In3GaO6 (R3) was studied in r²SCAN+D4 (remark: doubtful: it includes the strain energy of another functional's geometry), where its Ga2O3–In2O3 mixing energy (R-3c endmembers as reference) equals 22.48 meV per atom.